Computed values

With r²SCAN+rVV10, we obtain for antipolar Pbca-Hf0.25Zr0.75O2 with 6.25% of the host cations replaced by silicon (0 GPa, Zr23Hf7Si2O64 quasirandom supercell, single configuration) an ECN of O of 3.2 and a mean bond length at O sites of 2.094 Å.

With r²SCAN+rVV10, we obtain for La,V-codoped polar orthorhombic ZrO2 (Pca2₁) with 9.38% La and 9.38% V on the cation sites (0 GPa, Zr26La3V3O64 quasirandom supercell, single configuration) (remark: the polar phase is strongly distorted) an ECN of O of 2.9 and a mean bond length at O sites of 2.085 Å.

With r²SCAN+rVV10, we obtain for tetragonal P42/nmc Hf0.75Zr0.25O2 with Y substituting 12.5% of the cation sites and charge-compensating vacancies on 3.12% of the O sites (0 GPa, Hf21Zr7Y4O62 quasirandom supercell, single configuration) an ECN of O of 3.5 and a mean bond length at O sites of 2.165 Å.

With r²SCAN+rVV10, we obtain for (La, V) co-doped monoclinic HfO2 (P21/c) with 3.12% La and 3.12% V on the cation sites (0 GPa, Hf30LaVO64 quasirandom supercell, single configuration) an ECN of O of 3.3 and a mean bond length at O sites of 2.118 Å.

With r²SCAN+rVV10, we obtain for Ga-substituted Pbca Hf0.5Zr0.5O2 (antipolar orthorhombic), Ga/(all cations) = 12.5%, compensating O vacancy site fraction = 3.12% (εxx = εyy = -2% referred to the polar phase's (001) plane, this phase's own lowest-energy orientation, one SQS realization, Hf14Zr14Ga4O62) an ECN of O of 3.3 and a mean bond length at O sites of 2.113 Å.

Calculations on Sr,Ta-codoped polar orthorhombic ZrO2 (Pca2₁) with 6.25% Sr and 12.5% Ta on the cation sites (0 GPa, Zr26Ta4Sr2O64 quasirandom supercell, single configuration) with r²SCAN+rVV10 yield an ECN of O of 3.2 and a mean bond length at O sites of 2.130 Å.

With r²SCAN+rVV10, we obtain for Ge,Sn-codoped polar orthorhombic ZrO2 (Pca2₁) with 6.25% Ge and 6.25% Sn on the cation sites (0 GPa, Zr28Ge2Sn2O64 quasirandom supercell, single configuration) an ECN of O of 3.1 and a mean bond length at O sites of 2.108 Å.

Calculations on Mg-substituted Pbca Hf0.75Zr0.25O2 (antipolar orthorhombic), Mg/(all cations) = 3.12%, compensating O vacancy site fraction = 1.56% (0 GPa, Hf23Zr8MgO63 quasirandom supercell, single configuration) with r²SCAN+rVV10 yield an ECN of O of 3.4 and a mean bond length at O sites of 2.132 Å.

With r²SCAN+rVV10, we obtain for antipolar orthorhombic (Pbca) ZrO2 with Sr on 3.12% of the cation sites and Nb on 6.25% of the cation sites (stress-free, one quasi-random Zr29Nb2SrO64 cell) an ECN of O of 3.4 and a mean bond length at O sites of 2.140 Å.

Calculations on La,Nb-codoped polar orthorhombic ZrO2 (Pca2₁) with 6.25% La and 6.25% Nb on the cation sites (εxx = εyy = -2% referred to the polar phase's (001) plane, this phase's own lowest-energy orientation, one SQS realization, Zr28La2Nb2O64) with r²SCAN+rVV10 yield an ECN of O of 3.3 and a mean bond length at O sites of 2.140 Å.

Calculations on Pca2₁ Hf0.25Zr0.75O2 with 6.25% Y on cation sites, compensated by vacancies on 1.56% of O sites (0 GPa, Zr23Hf7Y2O63 quasirandom supercell, single configuration) with r²SCAN+rVV10 yield an ECN of O of 3.4 and a mean bond length at O sites of 2.144 Å.

With r²SCAN+rVV10, we obtain for Pca2₁ Hf0.5Zr0.5O2 with 12.5% Y on cation sites, compensated by vacancies on 3.12% of O sites (εxx = εyy = 0% referred to the polar phase's (111) plane, this phase's own lowest-energy orientation, one SQS realization, Hf14Zr14Y4O62) an ECN of O of 3.4 and a mean bond length at O sites of 2.146 Å.

With r²SCAN+rVV10, we obtain for layered hexagonal (held flat) Zn0.67Mg0.33O with La on 8.33% of the cation sites and compensating vacancies on 4.17% of the cation sites (stress-free, one quasi-random Zn26Mg16La4O48 cell) an ECN of O of 4.3 and a mean bond length at O sites of 2.053 Å.

Calculations on antipolar orthorhombic (Pbca) ZrO2 with La on 6.25% of the cation sites and Ta on 6.25% of the cation sites (clamped to the polar phase's (001) plane at +2% biaxial strain, in its own lowest orientation, one quasi-random Zr28La2Ta2O64 cell) with r²SCAN+rVV10 yield an ECN of O of 3.3 and a mean bond length at O sites of 2.159 Å.

Calculations on ZrO2:Sc,Cl (Pbcn, Sc cation fraction 3.12%, Cl anion fraction 1.56%) (0 GPa, Zr31ScO63Cl quasirandom supercell, single configuration) with r²SCAN+rVV10 yield an ECN of O of 2.9 and a mean bond length at O sites of 2.096 Å.